Calculated properties

monoclinic CaS2 (space group C2/c) was studied in HSE06 hybrid DFT, where its ΔHf equals -1.43 eV per atom. Within HSE06 hybrid DFT, triclinic Sn2Te3 (space group P1) is found to have a longest Sn–X distance (X = first-shell neighbor) of 3.753 angstrom. Within GGA-PBEsol, tetragonal RuPrSi (space group P4/nmm) is found to have a magnetic moment of 0.77 Bohr magnetons per atom. Within mBEEF, trigonal CaBPO5 (space group P3221) is found to have a ΔHf of -2.97 eV per atom. Within TM, rhombohedral In3Te4 (space group R-3m) is found to have a density of states N(E) averaged over approximately EF ± 0.2 eV of 0.209 states/eV per atom. tetragonal Zn3Pd12Cr (space group P4/mmm) was studied in HSE06 hybrid DFT, where its calculated electronic band gap equals 0.00 eV. Within GGA-PBEsol, orthorhombic CrTiAs2 (space group Pmc21) is found to have a magnetic moment of 0.50 Bohr magnetons per atom. A15 PtCr3 was studied in rSCAN, where its density of states N(E) averaged over approximately EF ± 0.2 eV equals 1.415 states/eV per atom. Within MS0, orthorhombic Ga2Ca5As4 (space group Cmce) (remark: doubtful: it includes the strain energy of another functional's geometry) is found to have a ΔHf of -0.85 eV per atom. trigonal InCaNaF6 (space group P3) was studied in PET-MAD-S 1.6 (machine-learned potential), where its ΔHf equals -3.35 eV per atom. rhombohedral PtCo2Fe5 (space group R3m) (+3% biaxial strain in the (0001) plane) was studied in CHGNet 0.3.0 (machine-learned potential), where its total energy per atom referenced to zero strain equals 15.80 meV per atom and its average in-plane normal stress (+ tensile, − compressive) equals 6.682 GPa. rhombohedral RhMoW2 (space group R-3m) was studied in HSE06 hybrid DFT, where its calculated electronic band gap equals 0.00 eV.